First-principles data

Formula, Space group, Method, Remark, Mean magnitude of the group velocity on the Fermi surface [10⁵ m/s]
trigonal AlCu2Ru, No. 164, WC, doubtful, 3.128